Computed values

SevenNet-0 (machine-learned potential) gives intermetallic Cu5Ta3 (P-6m2) a formation enthalpy of 0.3 eV per atom. PBE+D3(BJ) gives ordered TiS0.5Se1.5 (P3m1) a formation enthalpy of -1.1 eV per atom. PET-OMat-S (machine-learned potential) predicts that As2 B5 Sb3 (R3m) has a formation enthalpy of 0.3 eV per atom. DFT (LDA) predicts that scandium aluminum oxide (Sc3AlO6) (R3) (remark: doubtful: it includes the strain energy of another functional's geometry) has a formation enthalpy of -3.9 eV per atom.